DFT results

Sn3Si5 (space group P-43m), +2.4% uniaxial strain along [111]; r2SCAN meta-GGA; ΔE vs. the undeformed cell 5.951 meV per atom; uniaxial stress σ (positive in tension) 3.163 GPa